monoclinic hafnium oxide, nitrogen-niobium pair (N_i–Nb_Hf), charge +1, spin 1/2, about C1 symmetry, nucleus: Hf with 6 O at 2.03 to 2.24 Å and 1 N at 2.21 Å, 2.21 Å from the atom with the most spin by PBEsol on HSE06 geometries (remark: hardly checked against measurements for such a metal; this charge is never the stable one; the isotropic part lacks core polarization) -> isotropic ¹⁷⁷Hf hyperfine coupling a 9.31 MHz, axial ¹⁷⁷Hf hyperfine coupling b (A∥ = a + 2b) 1.46 MHz